Computed values

GeSi2C2Sn (Cm, monoclinic) / LDA / DOS near EF (about ±0.2 eV) 0.094 states/eV per atom
niobium zirconium oxide NbZrO4 (P4/mmm, tetragonal), uniaxially strained by +3.6% along [110] / TPSS / DOS near EF (about ±0.2 eV) 0.702 states/eV per atom
ordered Hf0.25Zr0.75C (C2/m, monoclinic), +3% biaxial (010) strain at constant perpendicular cell length / SCAN / DOS near EF (about ±0.2 eV) 0.134 states/eV per atom
zirconium titanium molybdenum silicide ZrTiMo2Si4 (Pmm2, orthorhombic) / AM05 / DOS near EF (about ±0.2 eV) 0.641 states/eV per atom
lanthanum ruthenium silicide LaRu3Si2 (P6/mmm, hexagonal), (0001) biaxial strain, ε = -2.4% / LDA (remark: doubtful) / DOS near EF (about ±0.2 eV) 0.951 states/eV per atom
rock-salt SnSb (Fm-3m), +2% uniaxial strain along [111], other dimensions held / LDA (remark: doubtful: the k-mesh, or the interpolation on it, may be too coarse) / DOS near EF (about ±0.2 eV) 0.434 states/eV per atom / mean magnitude of the group velocity on the Fermi surface 13.82 10⁵ m/s
W (Im-3m) / GGA-PBE / DOS near EF (about ±0.2 eV) 0.459 states/eV per atom / mean magnitude of the group velocity on the Fermi surface 8.012 10⁵ m/s
ordered TiSi0.5Ge0.5 (P2/m, monoclinic), (001) biaxial strain, ε = +3% / GGA-PBEsol / DOS near EF (about ±0.2 eV) 0.589 states/eV per atom / strain-induced change in total energy 20.76 meV atom⁻¹ / average of the two in-plane principal stresses (tension taken as positive) 7.111 GPa
Y-Pt-Al compound YPtAl (P-62m, hexagonal) / LDA (remark: doubtful) / DOS near EF (about ±0.2 eV) 0.703 states/eV per atom
In2Te3, sheet / WC / DOS near EF (about ±0.2 eV) 0.392 states/eV per atom
Pt-Zn-Sn compound Pt2ZnSn (F-43m, cubic), at a pressure of 12 GPa / rev-vdW-DF2 / DOS near EF (about ±0.2 eV) 0.489 states/eV per atom / mean magnitude of the group velocity on the Fermi surface 6.985 10⁵ m/s
CsCl-type MgPd (Pm-3m) / revPBE / DOS near EF (about ±0.2 eV) 0.423 states/eV per atom